Computed values

According to r2SCAN meta-GGA, the interface between cobalt and copper has an interface energy of 0.438 J m-2 and a work of separation W$_{sep}$ of 3.53 J m-2. According to r2SCAN meta-GGA, the indium arsenide (100)/tungsten disilicide interface has an interfacial energy γ of 2.16 J m-2. At the r2SCAN meta-GGA level, the beryllium telluride (001)/zirconium interface shows an interfacial energy γ of -0.389 J m-2. At the r2SCAN meta-GGA level, Pt2Si on SiGe(110) shows an interfacial energy γ of 0.473 J m-2. At the r2SCAN meta-GGA level, TiN on CdSe(10-10) shows an interfacial energy γ of 1.40 J m-2. According to r2SCAN meta-GGA, the zinc sulfide (110)/zinc interface has an interfacial energy γ of 0.807 J m-2. At the r2SCAN meta-GGA level, Ni2Si on InAlP2(110) shows an interfacial energy γ of 1.34 J m-2. At the r2SCAN meta-GGA level, the zinc sulfide (001)/Ru$_{2}$Si interface shows an interfacial energy γ of 0.794 J m-2. At the r2SCAN meta-GGA level, the silicon(110)/cobalt disilicide interface, with As segregation shows an interfacial energy γ of 1.03 J m-2.